We ran hybrid DFT (HSE06) on interstitial H in amorphous In-Ga-Zn oxide (In:Ga:Zn = 4:2:3) (mean over 6 sites with 2 In around the site) (remark: a learned potential made the glass; probably too shallow; leaves out levels buried in the valence band) and found that its Kohn-Sham eigenvalue of the occupied H state minus E_CBM (q = -1) is -1.80 eV.
When H interstitial in amorphous Ga-Zn-O (Ga:Zn = 1:1) (per-site values, averaged) is calculated with HSE06 (relaxed in HSE06) (remark: a learned potential made the glass; probably too shallow; leaves out levels buried in the valence band, so may be too shallow), the Kohn-Sham eigenvalue of the occupied H state minus E_CBM (q = -1) is -2.43 eV.
We ran DFT (r2SCAN) on hydrogen interstitial (H_i) in a-In-Ga-Zn-O with In:Ga:Zn = 1:4:1 (per-site values, averaged) (remark: a learned potential made the glass; probably too shallow; leaves out levels buried in the valence band, so may be too shallow) and found that its Kohn-Sham eigenvalue of the occupied H state minus E_CBM (q = -1) is -1.49 eV.
When interstitial H in amorphous In-Zn oxide (In:Zn = 1:3) (mean over sites) is calculated with DD-PBE0 (remark: a learned potential made the glass; leaves out levels buried in the valence band, so may be too shallow; some of its traps are shallow in r2SCAN, and may ionise in a larger cell), the Kohn-Sham eigenvalue of the occupied H state minus E_CBM (q = -1) is -2.27 eV.
When interstitial H in amorphous Ga-Zn oxide (Ga:Zn = 2:1) (mean over sites) is calculated with HISS (remark: a learned potential made the glass; leaves out levels buried in the valence band, so may be too shallow), the Kohn-Sham eigenvalue of the occupied H state minus E_CBM (q = -1) is -3.55 eV.
We ran DD-PBE0 on interstitial H in amorphous InGaZnO4 of low density (5.24 g/cm³) (mean over sites) (remark: a learned potential made the glass; leaves out levels buried in the valence band, so may be too shallow) and found that its Kohn-Sham eigenvalue of the occupied H state minus E_CBM (q = -1) is -3.28 eV.
When interstitial H in amorphous In-Ga-Zn oxide (In:Ga:Zn = 2:2:1) (mean over sites) is calculated with HSE06 (relaxed in HSE06) (remark: a learned potential made the glass; probably too shallow; leaves out levels buried in the valence band, so may be too shallow), the Kohn-Sham eigenvalue of the occupied H state minus E_CBM (q = -1) is -2.05 eV.
When hydrogen interstitial (H_i) in a-In-Ga-Zn-O with In:Ga:Zn = 1:3:6 (per-site values, averaged) is calculated with HSE06 (relaxed in HSE06) (remark: a learned potential made the glass; probably too shallow; leaves out levels buried in the valence band, so may be too shallow), the Kohn-Sham eigenvalue of the occupied H state minus E_CBM (q = -1) is -2.18 eV.
We ran hybrid DFT (HSE06) on H interstitial in amorphous In-Ga-O (In:Ga = 1:2) (4-site average, 2 Ga around the site) (remark: a learned potential made the glass; probably too shallow; leaves out levels buried in the valence band) and found that its Kohn-Sham eigenvalue of the occupied H state minus E_CBM (q = -1) is -2.37 eV.
When interstitial H in amorphous In2O3 (mean over sites) is calculated with hybrid DFT (HSE06) (remark: a learned potential made the glass; probably too shallow; leaves out levels buried in the valence band, so may be too shallow), the Kohn-Sham eigenvalue of the occupied H state minus E_CBM (q = -1) is -1.55 eV.